Calculated properties

Calculations on the (001) surface of Cs2MoO2S2 (C2/c) (film 13.1 angstroms in thickness) with optB86b-vdW+U (remark: doubtful: it includes the strain energy of another functional's geometry) yield a surface formation energy of 0.24 J m-2. Calculations on K2Sb2STeSe2 (P1) with mBJ yield a computed energy gap of 1.61 eV. Calculations on Ga at the Ge position (Ga_Ge) (next to 2 Ge and 2 Si) in Sn2Ge3Si7 (Cm) (1 in every 9 substituted) with optB88-vdW (remark: doubtful: it includes the strain energy of another functional's geometry) yield a substitution energy E_sub of 0.21 eV. With GGA-PBEsol, we obtain for a neutral vacancy on the Nb sublattice (V_Nb) (site 2 of 2) in TaNb2MoCo12 (I4mm) (32-atom host supercell, chemical potentials taken from the elemental phases) a defect formation enthalpy ΔHf of 4.06 eV. With LDA, we obtain for Rh2Cu2Zn3 (R-3m) a computed energy gap of 0.00 eV. With LDA, we obtain for Ta at the Nb position (Ta_Nb) in strontium aluminum niobate (Fm-3m) (1 in every 4 substituted) (remark: doubtful: it includes the strain energy of another functional's geometry) a substitution energy E_sub of -0.52 eV. Calculations on a sheet of WMoS3Se (C2/m) (3 layers) with r2SCAN+rVV10 yield an electron effective mass m* of 0.49 m_0. Calculations on the (11-20) surface of BaLaZn2Si2 (P-3m1) (film 6.4 angstroms in thickness) with HSE (remark: doubtful) yield a DOS near EF (about ±0.2 eV) of 0.333 states/eV per atom. With GAM, we obtain for the (10-11) surface of VW8Mo4 (R-3m) (film 3.8 angstroms in thickness) (remark: doubtful: it includes the strain energy of another functional's geometry) a surface formation energy of 4.26 J m-2. With r²SCAN, we obtain for Mg2Ni3O8 (C2/m) a lattice parameter a of 9.934 Å, a cell length b of 5.586 Å and a unit-cell parameter c of 4.745 Å. Calculations on a neutral Pb vacancy (site 1 of 3) in Pb4S3Te (Amm2) (32-atom cell, from the pure elements) with HSE (remark: doubtful: it includes the strain energy of another functional's geometry) yield a defect formation enthalpy ΔHf of 2.62 eV. Calculations on the (11-20) surface of Pd3AuSn6 (R-3m) (film 6.6 angstroms in thickness) with rev-vdW-DF2 (remark: doubtful: it includes the strain energy of another functional's geometry) yield a surface formation energy of 0.78 J m-2. With OFR2, we obtain for Au at the Pd position (Au_Pd) in PdNiGe (P4/nmm) (doped with 12.5% gold) a DOS near EF (about ±0.4 eV) of 0.310 states/eV per atom. Calculations on a neutral vacancy on the Sb sublattice (V_Sb) in Al5P4Sb (I-4) (40-atom host supercell, chemical potentials taken from the elemental phases) with r²SCAN yield a defect formation enthalpy ΔHf of 3.94 eV. Calculations on a 2D slab of Bi2SSe2 (R3m) (3 layers thick) with r2SCAN+D3(BJ) (remark: doubtful) yield a CBM depth below vacuum of 5.86 eV. With AM05, we obtain for the (110) surface of MgSc2Zn (P4mm) (film 11.1 angstroms in thickness) a DOS near EF (about ±0.2 eV) of 1.187 states/eV per atom.